compound & space group & system & functional & remark & result \\
\hline
Co$_3$Ni$_3$GeSi$_5$ & Pmm2 & -1.5% biaxial strain in the (001) plane, other dimensions held & DFT-r2SCAN & - & density of states N(E) averaged over approximately E$_F$ ± 0.4 eV 0.278 states/eV per atom; near-E$_F$ spin polarization -26.77 %; maximum spin magnetic moment on a single atom 0.652 μ_B \\
NbW$_3$Se$_5$Te$_3$ & P3m1 & +1.5% uniaxial strain along [0001] & rVV10 & - & density of states N(E) averaged over approximately E$_F$ ± 0.4 eV 0.291 states/eV per atom; strain energy per atom 0.839 meV per atom; uniaxial normal stress (compression negative) 0.714 GPa \\
CuCr2S4 & Fd-3m & started as I41/amd & SCAN & - & density of states N(E) averaged over approximately E$_F$ ± 0.4 eV 0.329 states/eV per atom; maximum spin magnetic moment on a single atom 2.850 μ_B \\
Zr$_8$SiC$_3$ & R$\bar{3}$m & - & DFT-PBEsol & - & density of states N(E) averaged over approximately E$_F$ ± 0.4 eV 0.562 states/eV per atom \\
TiMo3S2Se6 & P3m1 & - & vdW-DF-cx & - & density of states N(E) averaged over approximately E$_F$ ± 0.4 eV 0.156 states/eV per atom \\
Mg$_3$Y$_2$CuAu & C2 & C2 order & AM05 & - & density of states N(E) averaged over approximately E$_F$ ± 0.4 eV 0.631 states/eV per atom \\
SrCaPt6Al4 & P6/mmm & on the lattice of SrCaPt6Ga4 & DFT-PBEsol & doubtful & density of states N(E) averaged over approximately E$_F$ ± 0.4 eV 0.268 states/eV per atom \\
TaZr2Ru4Ge2Si2 & Immm & - & r²SCAN+D3(BJ) & - & density of states N(E) averaged over approximately E$_F$ ± 0.4 eV 0.497 states/eV per atom \\
Lu$_2$NO & Fd$\bar{3}$m & - & BEEF-vdW & - & density of states N(E) averaged over approximately E$_F$ ± 0.4 eV 0.229 states/eV per atom \\
Au$_6$In$_5$ & C2/m & -1.5% uniaxial strain along [100] & DFT-HSE06 & - & density of states N(E) averaged over approximately E$_F$ ± 0.4 eV 0.280 states/eV per atom; strain energy per atom 0.949 meV per atom; uniaxial normal stress (compression negative) -1.140 GPa \\
VTaS$_4$ & P$\bar{1}$ & - & r²SCAN+SOC & doubtful: the average over energy may be far from the value at the Fermi level itself, and can even change the other way & density of states N(E) averaged over approximately E$_F$ ± 0.4 eV 0.581 states/eV per atom \\
Sc$_3$Hf$_2$TaCo$_6$ & Cmmm & - & optB88-vdW & - & density of states N(E) averaged over approximately E$_F$ ± 0.4 eV 0.816 states/eV per atom; near-E$_F$ spin polarization 6.29 %; maximum spin magnetic moment on a single atom 0.795 μ_B \\
TaCo & Pmma & - & r²SCAN+rVV10 & - & density of states N(E) averaged over approximately E$_F$ ± 0.4 eV 0.943 states/eV per atom \\
CaPdGe & P2$_1$/c & on the lattice of CaPdSi & DFT-HSE06 & - & density of states N(E) averaged over approximately E$_F$ ± 0.4 eV 0.313 states/eV per atom \\
AgPS & Pnma & +3% shear strain between [010] and [100] & DFT-PBEsol & - & density of states N(E) averaged over approximately E$_F$ ± 0.4 eV 0.070 states/eV per atom; strain energy per atom 0.403 meV per atom; shearing stress 0.220 GPa \\
Pt5Ni & P4/mmm & spins ferromagnetic & HISS & - & density of states N(E) averaged over approximately E$_F$ ± 0.4 eV 0.448 states/eV per atom; near-E$_F$ spin polarization -46.47 %; maximum spin magnetic moment on a single atom 1.341 μ_B \\
Nb$_2$WCo$_5$Ni$_4$ & Pmm2 & - & vdW-DF-C09 & - & density of states N(E) averaged over approximately E$_F$ ± 0.4 eV 0.655 states/eV per atom \\
FeSi$_5$ & I4/mcm & -3% biaxial strain in the (001) plane, other dimensions held & AM05 & - & density of states N(E) averaged over approximately E$_F$ ± 0.4 eV 0.460 states/eV per atom \\
CaPd$_4$O$_8$ & R$\bar{3}$m & +3% biaxial strain in the (0001) plane, other dimensions held & DFT (LDA) & doubtful: the average over energy may be far from the value at the Fermi level itself, and can even change the other way & density of states N(E) averaged over approximately E$_F$ ± 0.4 eV 0.712 states/eV per atom \\
Ir$_3$RuO$_8$ & R$\bar{3}$ & - & DFT-r2SCAN & - & density of states N(E) averaged over approximately E$_F$ ± 0.4 eV 0.606 states/eV per atom \\
Cu$_3$As$_2$O$_8$ & P$\bar{1}$ & -2.25% uniaxial strain along [100], other dimensions held & DFT-PBEsol & not the ground state & density of states N(E) averaged over approximately E$_F$ ± 0.4 eV 0.269 states/eV per atom; near-E$_F$ spin polarization 10.68 %; maximum spin magnetic moment on a single atom 0.535 μ_B; strain energy per atom 2.708 meV per atom; uniaxial normal stress (compression negative) -3.276 GPa \\
TaZrTi$_2$O$_8$ & P422 & - & vdW-DF-C09 & - & density of states N(E) averaged over approximately E$_F$ ± 0.4 eV 0.412 states/eV per atom; near-E$_F$ spin polarization 57.84 %; maximum spin magnetic moment on a single atom 0.378 μ_B \\
Pd$_9$CuSn$_2$ & P4/mmm & - & SOGGA & - & density of states N(E) averaged over approximately E$_F$ ± 0.4 eV 0.829 states/eV per atom \\
Ge$_4$Si$_5$C$_3$ & P3m1 & +0.8% biaxial strain in the (0001) plane & GFN1-xTB (tight binding) & - & density of states N(E) averaged over approximately E$_F$ ± 0.4 eV 0.130 states/eV per atom; strain energy per atom 1.189 meV per atom; mean in-plane stress σ$_∥$ (positive = tensile) 1.424 GPa \\
Al$_2$B$_5$N$_4$As$_3$ & Imm2 & - & rev-vdW-DF2 & - & density of states N(E) averaged over approximately E$_F$ ± 0.4 eV 0.138 states/eV per atom \\
Nb4AlN3 & P63/mmc & - & DFT-PBEsol & - & density of states N(E) averaged over approximately E$_F$ ± 0.4 eV 0.430 states/eV per atom \\
Hf3VO8 & R-3m & - & DFT-PBEsol & - & density of states N(E) averaged over approximately E$_F$ ± 0.4 eV 0.194 states/eV per atom; near-E$_F$ spin polarization 99.97 %; maximum spin magnetic moment on a single atom 1.065 μ_B \\
Cu$_2$SnTe$_3$ & Cc & - & DFT-PBEsol & - & density of states N(E) averaged over approximately E$_F$ ± 0.4 eV 0.252 states/eV per atom \\
MgAgZn$_2$Te$_4$ & Ama2 & - & DFT-PBEsol & - & density of states N(E) averaged over approximately E$_F$ ± 0.4 eV 0.383 states/eV per atom; Hill-averaged shear modulus G$_H$ 11.67 GPa; Hill-averaged Young's modulus 32.26 GPa; Poisson's ratio ν$_H$ in the Hill approximation 0.383; polycrystalline longitudinal sound velocity 3.369 km/s; shear sound speed (polycrystalline) 1.470 km/s \\
Sr6ZnAl & Fmmm & - & EV93 & - & density of states N(E) averaged over approximately E$_F$ ± 0.4 eV 0.979 states/eV per atom \\
CrBiS$_2$ & C2/m & - & r²SCAN+rVV10 & - & density of states N(E) averaged over approximately E$_F$ ± 0.4 eV 0.131 states/eV per atom; maximum spin magnetic moment on a single atom 2.867 μ_B \\
IrGa$_2$O$_6$ & Pnnm & - & DFT (LDA) & - & density of states N(E) averaged over approximately E$_F$ ± 0.4 eV 0.465 states/eV per atom \\